Calculated properties

At the r2SCAN on HSE06 geometries level, Ta$_{Ga}$ in hexagonal GaN (charge +1, spin 1/2, about Cs symmetry, nucleus: Ga with 4 N at 1.93 to 1.97 Å, 3.19 Å from the atom with the most spin) (remark: the isotropic part lacks core polarization; in a test radical the isotropic part was over 25% off the all-electron value) shows a Fermi contact term for ⁶⁹Ga of 211 MHz and an anisotropic part (A∥ − a$_{iso}$)/2 of the ⁶⁹Ga hyperfine interaction of 4.61 MHz.